| compound | symmetry | case | method | remark | substitution energy [eV] |
|---|---|---|---|---|---|
| Al$_{2}$NP | R3m, no. 160 | carbon substituting for phosphorus, 1 in every 7 substituted | PBEsol | doubtful: it includes the strain energy of another functional's geometry | 0.57 |
| β-Si$_{3}$N$_{4}$ | - | boron substituting for silicon, 1 in every 12 substituted | PBE | doubtful: it includes the strain energy of another functional's geometry | 2.53 |
| TaWMo$_{2}$ | Fm-3m, no. 225 | hafnium substituting for molybdenum, 1 in every 16 substituted | PBEsol | - | 0.52 |
| YCoGa$_{5}$ | P4/mmm, no. 123 | palladium substituting for cobalt, 1 in every 4 substituted | PBE | - | -0.37 |
| Mg$_{4}$S$_{3}$Te | Pm, no. 6 | bromine substituting for tellurium (site 2 of 2), 1 in every 4 substituted | PET-OMat-S (machine-learned potential) | - | -0.05 |
| HfZrVN$_{3}$ | P3m1, no. 156 | titanium substituting for zirconium, 1 in every 4 substituted | SCAN | doubtful: it includes the strain energy of another functional's geometry | -0.42 |
| TiVC$_{2}$ | P4/mmm, no. 123 | scandium substituting for titanium, 1 in every 8 substituted | r2SCAN | doubtful: it includes the strain energy of another functional's geometry | 1.13 |
| Ge$_{3}$Si$_{5}$ | P3m1, no. 156 | gallium substituting for silicon (site 3 of 5), 1 in every 20 substituted | PBEsol | - | 0.28 |